Calculated properties

We ran MACE-MPA-0 (machine-learned potential) on CsV2S2O (P4/mmm, no. 123) and found that its modulus of rigidity (Hill average) is 23.83 GPa, its Young's modulus (Voigt–Reuss–Hill average) is 57.91 GPa, its polycrystalline Poisson's ratio ν (Hill average) is 0.215, its isotropic aggregate VP is 3.967 km s⁻¹, its S-wave velocity of the polycrystalline material is 2.390 km s⁻¹ and its Debye temperature from elastic constants is 285.7 K. When CrMn2Cu (Fm-3m, no. 225) is calculated with PET-OMat-S (machine-learned potential) (remark: doubtful: the cell is unstable against strain in DFT), the modulus of rigidity (Hill average) is 35.36 GPa, the Young's modulus (Voigt–Reuss–Hill average) is 92.36 GPa, the single-crystal elastic constant C11 is 89.15 GPa, the single-crystal elastic constant C12 is 74.41 GPa, the single-crystal elastic constant C44 is 85.75 GPa and the polycrystalline Poisson's ratio ν (Hill average) is 0.306. When Li3NbO4 (I-42m, no. 121) is calculated with PBEsol, the modulus of rigidity (Hill average) is 31.50 GPa, the Young's modulus (Voigt–Reuss–Hill average) is 81.25 GPa, the single-crystal elastic constant C11 is 86.85 GPa, the single-crystal elastic constant C12 is 53.26 GPa and the single-crystal elastic constant C13 is 53.30 GPa. When ordered W0.75Mo0.25N (Fdd2, no. 43) is calculated with PET-OMAD-S (machine-learned potential), the modulus of rigidity (Hill average) is 115.8 GPa, the Young's modulus (Voigt–Reuss–Hill average) is 313.0 GPa, the maximum zone-centre phonon frequency ω_max of the modelled cell is 532.6 cm^-1, the total-energy difference E − E(ordered Imm2) is 1.177 meV per atom, the polycrystalline Poisson's ratio ν (Hill average) is 0.351 and the isotropic aggregate VP is 5.891 km s⁻¹. When MnAl2Si (P63/mmc, no. 194) is calculated with MACE-MPA-0 (machine-learned potential), the modulus of rigidity (Hill average) is 65.67 GPa, the Young's modulus (Voigt–Reuss–Hill average) is 170.4 GPa, the single-crystal elastic constant C11 is 224.9 GPa, the single-crystal elastic constant C12 is 135.7 GPa, the single-crystal elastic constant C13 is 64.51 GPa and the single-crystal elastic constant C33 is 281.9 GPa. When Rb4ZnCdGeSn (Cm) is calculated with MACE-MPA-0 (machine-learned potential), the modulus of rigidity (Hill average) is 4.46 GPa, the Young's modulus (Voigt–Reuss–Hill average) is 11.81 GPa, the polycrystalline Poisson's ratio ν (Hill average) is 0.326, the isotropic aggregate VP is 2.143 km s⁻¹, the S-wave velocity of the polycrystalline material is 1.090 km s⁻¹ and the Debye temperature from elastic constants is 106.9 K. We ran r2SCAN on KCuH3 (I4/mmm) (on the lattice of KAuH3) and found that its modulus of rigidity (Hill average) is 9.50 GPa, its Young's modulus (Voigt–Reuss–Hill average) is 19.80 GPa, its single-crystal elastic constant C11 is 18.74 GPa, its single-crystal elastic constant C12 is -2.98 GPa, its single-crystal elastic constant C13 is 2.92 GPa and its single-crystal elastic constant C33 is 24.04 GPa. We ran vdW-DF3-opt1 on Cs2NaAsF6 (Fm-3m, no. 225) and found that its modulus of rigidity (Hill average) is 22.80 GPa, its Young's modulus (Voigt–Reuss–Hill average) is 57.97 GPa, its single-crystal elastic constant C11 is 71.92 GPa, its single-crystal elastic constant C12 is 27.49 GPa and its single-crystal elastic constant C44 is 23.19 GPa. When Sr5CaO6 (C2/m) is calculated with MACE-MPA-0 (machine-learned potential), the modulus of rigidity (Hill average) is 58.31 GPa, the Young's modulus (Voigt–Reuss–Hill average) is 143.2 GPa, the polycrystalline Poisson's ratio ν (Hill average) is 0.228, the isotropic aggregate VP is 5.950 km s⁻¹, the S-wave velocity of the polycrystalline material is 3.531 km s⁻¹ and the Debye temperature from elastic constants is 452.9 K. We ran PET-OMat-S (machine-learned potential) on AgSi2AsP2 (Cc, no. 9) and found that its modulus of rigidity (Hill average) is 33.88 GPa, its Young's modulus (Voigt–Reuss–Hill average) is 88.01 GPa, its polycrystalline Poisson's ratio ν (Hill average) is 0.299, its isotropic aggregate VP is 5.431 km s⁻¹, its S-wave velocity of the polycrystalline material is 2.909 km s⁻¹ and its Debye temperature from elastic constants is 351.7 K. We ran GFN1-xTB (tight binding) on Al5PAs3Sb (Imm2) (on the lattice of Ga5PAs3Sb) and found that its modulus of rigidity (Hill average) is 24.93 GPa, its Young's modulus (Voigt–Reuss–Hill average) is 61.52 GPa, its polycrystalline Poisson's ratio ν (Hill average) is 0.234, its isotropic aggregate VP is 4.558 km s⁻¹, its S-wave velocity of the polycrystalline material is 2.687 km s⁻¹ and its Debye temperature from elastic constants is 304.6 K. We ran SevenNet-0 (machine-learned potential) on BaAl2SnO6 (P4/mmm, no. 123) and found that its modulus of rigidity (Hill average) is 29.14 GPa, its Young's modulus (Voigt–Reuss–Hill average) is 82.71 GPa, its single-crystal elastic constant C11 is 187.1 GPa, its single-crystal elastic constant C12 is 185.0 GPa, its single-crystal elastic constant C13 is 128.7 GPa and its single-crystal elastic constant C33 is 282.7 GPa.